Relaxed structures from a DFT study of these cases:
- the reaction In* + iPrOH(g) → In(OiPr)* + H* (on O) at a top In atom (originally bonded to 5 O) on bare bixbyite In2O3(111)
- a top In atom (originally bonded to 5 O) carrying 1 OiPr (the surface has 1 H on its O atoms) on bare bixbyite In2O3(111)

They can include metastable forms and reference structures, such as a clean host or a free molecule. Learned potentials proposed many of the starting structures, and made any amorphous part.

A slab (C3H8In48O73), relaxed in r2SCAN+rVV10 with the first 40 atoms held:
132
Lattice="14.3236 0 0 -7.1618 12.4046 0 0 0 27.5" pbc="T T F"
O -0.072 6.263 6
O 1.769 9.211 6
O -1.705 9.331 6
O 3.417 6.011 6.369
O -3.668 6.436 6.37
O 0.243 12.359 6.369
O 10.505 0.03 6.508
O 8.788 2.981 6.468
O 1.933 3.287 6.508
O 5.347 3.3 6.468
O 7.343 6.12 6.468
O 9.039 9.083 6.508
In -0.003 8.268 6.784
In 6.966 1.944 6.857
In 9.152 5.06 6.857
In 5.36 5.396 6.857
In -1.804 5.543 6.966
In 3.259 8.071 6.965
In -1.463 11.191 6.966
In 10.611 2.016 7.104
In 3.6 2.203 7.105
In 1.517 5.307 7.093
In 7.267 8.181 7.105
In -3.327 8.433 7.094
In 1.802 11.065 7.093
In 0.326 2.225 7.333
In -5.4 11.005 7.333
In 5.066 11.575 7.333
O 1.904 0.682 7.372
O 12.775 1.308 7.37
O 6.798 10.41 7.373
O 5.116 0.781 7.595
O 11.085 4.04 7.595
O 5.277 7.579 7.595
O -0.346 4.232 7.854
O 3.665 9.989 7.854
O -3.326 10.585 7.854
O 1.596 7.308 8.069
O -1.633 7.364 8.07
O 0.03 10.133 8.069
O 7.247 2.185 8.941
O 5.456 5.052 8.957
O 8.812 5.157 8.954
O 10.526 1.813 9.23
O 3.49 2.369 9.227
O 7.474 8.205 9.241
O 1.926 4.864 9.346
O -3.923 8.3 9.371
O 1.983 11.645 9.363
O 0.312 1.984 9.48
O -5.596 11.178 9.488
O 5.281 11.679 9.47
In 5.366 1.277 9.737
In 12.583 1.361 9.823
In 10.534 3.992 9.75
In 5.561 7.113 9.795
In 6.852 10.219 9.834
In 2.049 0.871 9.902
In 7.179 4.131 9.95
In -0.002 4.141 9.971
In -3.592 10.339 9.966
In 3.58 10.337 9.973
In 1.743 6.902 10.131
In -2.058 7.442 10.116
In 0.311 10.447 10.108
In 8.727 1.141 10.18
In 3.799 4.272 10.153
In 8.956 6.982 10.19
O -0.336 6.276 10.466
O 1.88 9.008 10.466
O -1.576 9.541 10.48
O -1.94 3.398 10.575
O 5.178 9.032 10.591
O -3.247 12.38 10.606
O 6.834 0.05 10.702
O 10.832 5.888 10.717
O 3.778 6.406 10.795
O 5.599 3.065 10.957
O 8.88 3.215 10.98
O 7.097 6.062 10.982
O 12.748 0.967 11.878
O 7.127 10.566 11.883
O 1.759 1.066 12.003
O 0.306 4.06 12.083
O -3.852 10.082 12.093
O 3.493 10.68 12.103
O 3.343 3.984 12.197
O 9.054 0.687 12.339
O 9.175 7.49 12.354
O 1.484 6.994 12.483
In -0.357 6.046 12.615
O -1.933 7.594 12.585
In 2.097 9.084 12.603
In -1.769 9.67 12.609
O 0.35 10.264 12.6
In 7.07 0.069 12.82
In -1.536 2.977 12.842
In 10.689 6.069 12.843
In -3.856 12.211 12.81
In 5.325 9.58 12.871
In 11.076 0.192 12.978
In 5.242 3.262 13.025
In 3.504 6.093 13.006
In 8.596 9.481 12.975
In 8.965 2.869 13.075
In 7.306 6.332 13.08
In 0.01 0.042 13.159
In 1.76 2.957 13.195
O -1.971 4.988 13.447
O 3.782 8.177 13.434
O -1.907 11.621 13.427
O 6.98 2.124 13.486
O 8.935 4.966 13.472
O 5.497 5.299 13.481
O 10.902 2.25 13.577
O 6.904 8.326 13.595
O 3.766 1.838 13.932
O -5.46 11.351 13.945
O 5.404 11.462 13.944
O 0.031 2.032 13.986
O 2.287 4.805 14.37
H 1.978 5.046 15.248
H 4.659 0.717 15.414
C 4.011 1.599 15.356
H 2.181 0.463 15.601
H 5.736 2.906 15.552
H 4.153 3.707 15.797
H 2.033 2.185 16.005
C 4.727 2.791 15.964
C 2.695 1.314 16.051
H 4.846 2.656 17.041
H 2.872 1.086 17.104

A slab (C3H8In48O73), relaxed in r2SCAN+rVV10 with the first 40 atoms held:
132
Lattice="14.3236 0 0 -7.1618 12.4046 0 0 0 27.5" pbc="T T F"
O -0.072 6.263 6
O 1.769 9.211 6
O -1.705 9.331 6
O 3.417 6.011 6.369
O -3.668 6.436 6.37
O 0.243 12.359 6.369
O 10.505 0.03 6.508
O 8.788 2.981 6.468
O 1.933 3.287 6.508
O 5.347 3.3 6.468
O 7.343 6.12 6.468
O 9.039 9.083 6.508
In -0.003 8.268 6.784
In 6.966 1.944 6.857
In 9.152 5.06 6.857
In 5.36 5.396 6.857
In -1.804 5.543 6.966
In 3.259 8.071 6.965
In -1.463 11.191 6.966
In 10.611 2.016 7.104
In 3.6 2.203 7.105
In 1.517 5.307 7.093
In 7.267 8.181 7.105
In -3.327 8.433 7.094
In 1.802 11.065 7.093
In 0.326 2.225 7.333
In -5.4 11.005 7.333
In 5.066 11.575 7.333
O 1.904 0.682 7.372
O 12.775 1.308 7.37
O 6.798 10.41 7.373
O 5.116 0.781 7.595
O 11.085 4.04 7.595
O 5.277 7.579 7.595
O -0.346 4.232 7.854
O 3.665 9.989 7.854
O -3.326 10.585 7.854
O 1.596 7.308 8.069
O -1.633 7.364 8.07
O 0.03 10.133 8.069
O 8.8 5.188 8.939
O 7.201 2.215 8.954
O 5.441 5.053 8.96
O 10.521 1.831 9.222
O 3.488 2.372 9.241
O 7.483 8.214 9.234
O 1.973 11.637 9.329
O 1.922 4.856 9.394
O -3.925 8.295 9.351
O 0.295 1.976 9.493
O -5.599 11.156 9.479
O 5.281 11.683 9.47
In 10.525 4.003 9.746
In 2.048 0.841 9.833
In 5.378 1.255 9.775
In 5.588 7.13 9.759
In 6.841 10.221 9.822
In 12.55 1.344 9.9
In -0.026 4.134 9.977
In 7.16 4.158 9.955
In -3.589 10.325 9.957
In 3.57 10.351 9.98
In 8.706 1.156 10.13
In 1.734 6.913 10.122
In -2.054 7.448 10.112
In 0.305 10.463 10.125
In 3.788 4.264 10.19
In 8.964 6.985 10.179
O -0.316 6.287 10.487
O 1.894 8.983 10.487
O -1.594 9.532 10.455
O -1.95 3.401 10.6
O 5.177 9.028 10.582
O -3.257 12.365 10.582
O 10.85 5.898 10.709
O 3.797 6.41 10.742
O 6.844 0.056 10.759
O 5.506 3.115 10.99
O 8.858 3.311 10.958
O 7.085 6.086 10.983
O 1.765 0.996 11.933
O 7.119 10.581 11.871
O 12.661 0.955 11.958
O 9.126 0.83 12.139
O 0.313 4.057 12.1
O -3.844 10.078 12.088
O 3.499 10.684 12.09
O 9.193 7.51 12.331
O 3.281 4.129 12.432
O 0.336 10.203 12.473
In -0.349 6.061 12.621
O 1.551 6.94 12.608
O -1.92 7.6 12.589
In 2.104 9.127 12.642
In -1.755 9.689 12.591
In 10.71 6.081 12.837
In -3.809 12.18 12.791
In -1.595 2.948 12.883
In 3.688 6.249 12.86
In 5.334 9.633 12.858
In 7.309 0 12.981
In 1.733 2.794 13.008
In 8.984 2.886 13.043
In 8.599 9.496 12.961
In 5.286 3.263 13.071
In 7.363 6.358 13.075
In 14.266 0.013 13.165
In 10.888 0.143 13.199
O -1.953 4.988 13.445
O -1.842 11.635 13.411
O 7.012 2.145 13.498
O 8.965 4.995 13.478
O 5.535 5.329 13.486
O 3.816 8.234 13.456
O 6.91 8.342 13.577
O 10.874 2.271 13.691
O 3.735 1.844 13.903
O -5.462 11.371 13.915
O 0.057 2.018 13.972
O 5.384 11.449 13.995
O 1.839 11.897 14.342
C 3.962 1.625 15.333
H 1.786 11.916 15.302
H 4.68 0.799 15.403
H 2.215 0.361 15.556
H 5.574 3.081 15.561
H 3.925 3.741 15.784
C 4.57 2.872 15.949
C 2.664 1.246 16.012
H 1.938 2.064 15.954
H 4.684 2.748 17.028
H 2.846 1.033 17.067
